a (0 1 1)-oriented orthorhombic Ta₄PtZn₂ surface [Cmmm, orthorhombic] was studied in r2SCAN, where its surface formation energy equals 2.37 J/m².

a (2 1 1)-oriented cubic Th₄Ir₃ surface [I4̄3d, cubic] was studied in r2SCAN, where its surface formation energy equals 1.21 J/m².

a (0 0 1)-oriented orthorhombic GeTe₃ surface [Pmm2, orthorhombic] was studied in r²SCAN+rVV10, where its surface formation energy equals 0.31 J/m².

Within r²SCAN+rVV10, the (211) surface of YSi [Fm-3m] (remark: perhaps lowered by a distortion) is found to have a surface formation energy of 0.73 J/m².

Within r²SCAN+rVV10, the (001) surface of Ag2CdSnSe4 [Pm] is found to have a surface formation energy of 0.31 J/m².

a (0001)-oriented trigonal BiGeTaO₆ surface [P312, trigonal] (differently terminated) was studied in r2SCAN (remark: may be polar), where its surface formation energy equals 2.14 J/m².

Within r2SCAN, a (0 0 1)-oriented triclinic Ag₂₄OS₇Br₈ surface [P1̄, triclinic] (remark: perhaps lowered by a distortion) is found to have a surface formation energy of 0.26 J/m².

a (1 1 1)-oriented monoclinic IrSiTe surface [C2/c, monoclinic] was studied in r²SCAN+rVV10, where its surface formation energy equals 1.33 J/m².

a (011̄2)-oriented rhombohedral (NH₄)₆Tl₃Mg₈OsF₂₇ surface [R3̄, rhombohedral] was studied in r2SCAN, where its surface formation energy equals 0.64 J/m².

Within r2SCAN, a (0 1 0)-oriented orthorhombic Ti₂GaGe₂Sb surface [Cmcm, orthorhombic] is found to have a surface formation energy of 0.75 J/m².

a (3 1 1)-oriented cubic ScMgCu₄ surface [F4̄3m, cubic] was studied in r2SCAN, where its surface formation energy equals 1.59 J/m².

Within r2SCAN, the (101̄1) surface plane of moissanite-6H (silicon carbide) (remark: may be polar) is found to have a surface formation energy of 3.50 J/m². Experiment gives SiC (hexagonal, P63mc) a mean surface energy of 3 J/m².

a (2 2 1)-oriented cubic VW surface [Fd3̄m, cubic] was studied in r2SCAN, where its surface formation energy equals 3.34 J/m².

Within r²SCAN+rVV10, a (1 0 0)-oriented orthorhombic PbSbTeSeI surface [Pnma, orthorhombic] is found to have a surface formation energy of 0.19 J/m².

Within r²SCAN+rVV10, a (1 0 2)-oriented orthorhombic Sr₃BSbN₂ surface [P2₁2₁2₁, orthorhombic] is found to have a surface formation energy of 0.73 J/m².

a (0 1 2)-oriented orthorhombic MgOsB₂ surface [Pnma, orthorhombic] was studied in r2SCAN, where its surface formation energy equals 2.00 J/m².

a (0 4 1)-oriented orthorhombic TiTaN₃ surface [Cmcm, orthorhombic] was studied in PBEsol, where its surface formation energy equals 1.54 J/m².

Within r²SCAN+rVV10, a (1 3 1)-oriented monoclinic CsNb₃O₆ surface [Cm, monoclinic] is found to have a surface formation energy of 0.70 J/m².

Within r2SCAN, a (1 1 2)-oriented orthorhombic ZrPtSi surface [Pnma, orthorhombic] is found to have a surface formation energy of 2.03 J/m².

a (0 0 1)-oriented tetragonal K₅Cu₁₀Mg₂Sb₄Se₂F₇ surface [I4/mmm, tetragonal] was studied in r2SCAN, where its surface formation energy equals 0.24 J/m².

Within r2SCAN, the (103) surface of ZrGa2 [Imma] is found to have a surface formation energy of 1.30 J/m².

Within r2SCAN, a (3 3 1)-oriented cubic Ni₂ZnSi surface [Fm3̄m, cubic] (NSP calculation) is found to have a surface formation energy of 1.56 J/m².

a (0 0 1)-oriented orthorhombic MgTaF₇ surface [Imma, orthorhombic] was studied in r²SCAN+rVV10, where its surface formation energy equals 0.37 J/m².

a (112̄1)-oriented hexagonal SrPd₅ surface [P6/mmm, hexagonal] was studied in r2SCAN, where its surface formation energy equals 1.36 J/m².